First-principles data

According to RPBE//r2SCAN+rVV10, the etch reaction CdF2(s) + 2 CH3OH(g) → Cd(OCH3)2(g) + 2 HF(g) of CdF<sub>2</sub> in its bulk form (Fm-3m) (remark: only r2SCAN+rVV10 has a lab check's verdict) has an energy of the overall reaction per atom removed of 2.39 eV.
At the GGA-PBEsol level, the band of the Si-Cl stretch of Cl bonded to Si (the lower in wavenumber of 2 such; one mode per cell) at the reacting site after the step O-Si(SiCl3)Cl2* + H2O → O-Si(SiCl3)Cl(OH)* + HCl (earlier: Si2Cl6 binds at O-H and loses Cl as HCl; SiCl3 = trichlorosilyl) on a-InGaZnO<sub>4</sub> terminated by OH at an areal density of 6.9 nm⁻² (A<sub>cell</sub> = 1.2 nm²) (remark: one small patch, and a learned potential made the glass; another conformer than in r2SCAN+rVV10; the product may have lower forms) shows a ⟨d⟩ of the stretching bonds of 2.118 Å.
According to rev-vdW-DF2//r2SCAN+rVV10, the reaction MoO2Cl2 → MoO2Cl* + Cl* (dissociative adsorption) on bare cubic TaN(100), distorted (lateral cell area of 1.54 nm²) (remark: not checked against measurements; its electronic state is in doubt; the ideal slab's distortion is peculiar to this cell) has an energy of reaction from isolated reactants to product, at the best site identified of -5.03 eV.
At the HSE level, F substituting for O neighboring Y substituting for Hf (F<sub>O</sub>–Y<sub>Hf</sub>) in o-hafnium dioxide (#29) (charge +1, spin 1/2, on the O site with 3 Hf at a mean 2.10 Å, about C1 symmetry, nucleus: O with 3 Hf at 2.09 to 2.17 Å, 2.7 Å from the atom with the most spin) (remark: the electron may be partly the host's own) shows an a<sub>iso</sub>(¹⁷O) of -7.21 MHz, an anisotropic ¹⁷O hyperfine coupling constant b (A∥ = a + 2b) of -7.57 MHz, a ¹⁷O C<sub>Q</sub> of 0.90 MHz, an electric field gradient asymmetry parameter of 0.56, a N↑ − N↓ in the atom's Voronoi cell of 0.042 electrons and a s-orbital spin population in the atom's PAW sphere of 0.001 electrons.
At the PBEsol on rescaled r2SCAN geometries level, H diffusing interstitially in tetragonal WSi<sub>2</sub> (tungsten silicide) (#139) (remark: not checked against measurements) shows a classical (001) in-plane migration barrier (no ZPE) of 0.38 eV and a migration energy E<sub>m</sub> within the (001) plane including r2SCAN ZPE of 0.38 eV.
At the harmonic transition-state theory on optB88-vdW//rev-vdW-DF2 level, the reaction Al(CH3)3* → Al(CH3)2* + CH3* on Al-terminated γ-TiAl(110) precovered with 8.8 Cl per nm² (1.37 nm² cell) (remark: the same calculation in rev-vdW-DF2 missed its lab check on clean surfaces' barriers; the surface itself rearranges; the layer rearranges into a lower form than its reference; the layer has a lower arrangement that the search missed; counts from the reactant's rearranged layer; the search may have missed a lower arrangement of the layer; may include a further rebuilding of the surface; the layer is metastable) shows a lg(k<sub>rev</sub>/s⁻¹) at 300 °C, site-normalised, unit coverages of 2.9.
According to PBEsol on HSE06 geometries, Cl on C's site next to vanadium (V, which isn't a vacancy) on Si's site in 4H-SiC (P63mc) (4H polytype, charge +3, spin 1/2, on the quasi-cubic site of C and the quasi-cubic site of Si, about Cs symmetry, nucleus: V with 4 C at 1.88 to 2.22 Å, 1 Cl at 2.47 Å and 3 Si at 2.57 to 2.62 Å, part of the defect and with the most spin) (remark: transition-metal guests' couplings missed their lab check; the orbital term is left out, and may be large) has an isotropic hyperfine constant a<sub>iso</sub> of vanadium-51 of -97.4 MHz and a ⁵¹V anisotropic hyperfine coupling constant b (A<sub>∥</sub> = A<sub>iso</sub> + 2b) of -75.2 MHz.
According to r²SCAN, diffusion of the interstitial Cu along the Σ5 (210)[001] symmetric tilt grain boundary in rock-salt ZrN (remark: not checked against measurements) has a defect segregation energy, E<sub>seg</sub>, from the ZrN bulk to the boundary (negative for attraction) of -7.55 eV.